Calculated properties

formula; space group; theory; remark; result
RuBi2O6; P42/mnm; r²SCAN; without LO-TO splitting; highest optical phonon frequency at Γ 623 cm⁻¹
Ag2MnGaSe4; I-4; r²SCAN+rVV10; -; "u_rms,∥c(Ag, 298 K) 0.196 Å; u_rms of Ag perpendicular to c at 298 K 0.174 Å; u_rms,∥c(Mn, 298 K) 0.138 Å; u_rms of Mn perpendicular to c at 298 K 0.140 Å; u_rms,∥c(Ga, 298 K) 0.139 Å; u_rms of Ga perpendicular to c at 298 K 0.134 Å"
Ga2TeSe2; I41md; r²SCAN+rVV10; -; "u_rms,∥c(Ga, 298 K) 0.117 Å; u_rms of Ga perpendicular to c at 298 K 0.116 Å; u_rms,∥c(Te, 298 K) 0.126 Å; u_rms of Te perpendicular to c at 298 K 0.158 Å; u_rms,∥c(Se, 298 K) 0.113 Å; u_rms of Se perpendicular to c at 298 K 0.113 Å"
RhLaF6; R-3; r²SCAN; has imaginary modes; "minimum phonon frequency (negative if imaginary) -20 cm⁻¹; highest phonon frequency ω_max 604 cm⁻¹; frequency of the highest longitudinal optical (LO) mode at the Γ point 604 cm⁻¹"